According to LAK on r²SCAN geometries, a Zn atom (bonded to 4 O; 3.13 Å from the defect) at an O vacancy (charge +2; the missing O was bonded to 2 In and 2 Zn; nearest metals Zn at 1.7 Å, In at 2.6 Å, Ga at 3.0 Å, Zn at 3.1 Å and Zn at 3.2 Å) in a-InGaZnO (In:Ga:Zn = 1:1:2) (remark: such values missed their lab check; a learned potential made the glass; includes a lasting rearrangement of the glass) has a C_Q (e²qQ/h) of ⁶⁷Zn of 23.3 MHz.